Task: estimate the MS2 result for a sheet of PtSSe (remark: doubtful).
Answer: electron affinity 4.02 eV

Q: What does PBEsol give for a freestanding sheet of ordered W0.75Mo0.25S2 (uniaxially strained in-plane by -2%, normal to a shortest lattice vector)?
A: The electron affinity is 3.92 eV.